First-principles data

When an Al–N defect pair (Al$_\text{Hf}$–N$_\text{O}$) in monoclinic HfO$_{2}$ (charge +3, spin 1/2, on the O site with 3 Hf at a mean 2.08 Å, about C1 symmetry, nucleus: Hf with 7 O at 2.02 to 2.38 Å, 3.36 Å from the atom with the most spin) is calculated with DD-PBE0 on HSE06 geometries (remark: the isotropic part lacks core polarization), the ¹⁷⁷Hf isotropic hyperfine parameter a$_{iso}$ is 6.76 MHz and the b(¹⁷⁷Hf) in A∥ = a + 2b is 0.86 MHz.
When a vacant Si site in zircon-type HfSiO$_{4}$ (charge 0, spin 1, about C1 symmetry, nucleus: Hf with 8 O at 2.01 to 2.39 Å, 3.32 Å from the atom with the most spin) is calculated with r²SCAN on HSE06 geometries (remark: a lower, rearranged state exists; the state is in doubt; the isotropic part lacks core polarization), the ¹⁷⁷Hf isotropic hyperfine parameter a$_{iso}$ is 5.40 MHz and the b(¹⁷⁷Hf) in A∥ = a + 2b is 1.45 MHz.
We ran PBEsol on HSE06 geometries on interstitial O next to interstitial O in HfZrO4 (space group Pc) (polar orthorhombic phase, Hf and Zr in alternate (001) planes, charge -1, spin 1/2, about C1 symmetry, nucleus: Hf with 8 O at 2.03 to 2.31 Å, 4.31 Å from the atom with the most spin) (remark: this charge is never the stable one; the isotropic part lacks core polarization) and found that its ¹⁷⁷Hf isotropic hyperfine parameter a$_{iso}$ is 7.23 MHz and its b(¹⁷⁷Hf) in A∥ = a + 2b is 4.01 MHz.